Calculations on the reaction As-Se + H2 → As-H + H-Se of one molecule with one As-Se bond in As$_2$Se$_3$ in non-crystalline form (initial state with the molecule next to one 2.44 Å bond chosen for a low-lying TS, where the attacked As has 3 Se neighbors and the leaving Se has 2 As, at 84° to that bond) with r²SCAN+rVV10 (remark: a learned potential made the glass) yield a q$_{Bader}$(attacked As) of 0.55 e, a q$_{Bader}$(leaving Se) of -0.36 e, a Bader charge of the molecule's attacking hydrogen of -0.03 e and an atoms-in-molecules (AIM) net charge of the transferred hydrogen of 0.00 e.